Crystal, Theory, "Sc–Br bond distance (reacting bond, first reactant) [Å]", Mayer bond order of the reacting Sc-Br bond in the first reactant, Sc partial charge in the first reactant (Hirshfeld scheme) [e]
the gas-phase abstraction ScBr3 + H → ScBr2 + HBr, ωB97X-D3(BJ), 2.41, 1.12, 0.59